Simulation summary

With transition-state theory on rev-vdW-DF2//r2SCAN+rVV10, we obtain for tricarbonyl(trimethylenemethane)ruthenium adsorbed on a full inhibitor layer of trimethoxy(phenyl)silane (bound by SiPh(OMe)3 + H* → SiC8H11O2* + CH4O; 2.1 per nm²) on a-SiO$_{2}$ with an OH site density of 4.1 sites/nm² (cell footprint 1.45 nm², gas pressure set to 10 Pa) (remark: not checked against measurements; one patch of a glass that a learned potential made; the slab has a lower form; with estimated vibrations) a log10 of the equilibrium fractional coverage by the intact molecule, ignoring reactions (250 °C) of -8.9.
With optB88-vdW//rev-vdW-DF2, we obtain for Mo(NH)(CO)$_{2}$* → Mo(NH)(CO)* + CO* on the Mo/N-terminated β-Mo$_{2}$N(001) surface (remark: this method puts whole depositions too far uphill) a reaction energy (each species adsorbed separately) of 0.04 eV.